First-principles data

Calculations on rhombohedral GdLiTe2 (space group No. 166) with r2SCAN+rVV10 yield a net magnetic moment of 0.0 μB/atom.

With r2SCAN, we obtain for orthorhombic Gd2Ge5Ir3 (space group No. 72) a net magnetic moment of 0.0 μB/atom.

With r2SCAN, we obtain for monoclinic La4O7Rh (space group No. 12) a net magnetic moment of 0.1 μB/atom.

With r2SCAN, we obtain for monoclinic C3Cr2In3Ti4 (space group No. 15) a net magnetic moment of 0.0 μB/atom.

With r2SCAN, we obtain for rhombohedral Na2O6PuY (space group No. 146) a net magnetic moment of 0.0 μB/atom.

With r2SCAN+U+rVV10, we obtain for monoclinic CoC2O4·2H2O a net magnetic moment of 0.0 μB/atom.

With r2SCAN+U, we obtain for monoclinic FeO6OsPa (space group No. 15) a net magnetic moment of 0.1 μB/atom.

With r2SCAN+U, we obtain for triclinic O9Pb2V3 (space group No. 1) a net magnetic moment of 0.0 μB/atom.

Calculations on monoclinic CoGa3Zr2 (space group No. 8) with r2SCAN yield a net magnetic moment of 0.0 μB/atom.

With r2SCAN, we obtain for orthorhombic Ni6S5 (space group No. 36) a net magnetic moment of 0.0 μB/atom.

Calculations on Na2CuAlF7 (space group Imma) with r2SCAN+U yield a net magnetic moment of 0.0 μB/atom.

Calculations on monoclinic AgF5V (space group No. 15) with r2SCAN+U yield a net magnetic moment of 0.0 μB/atom.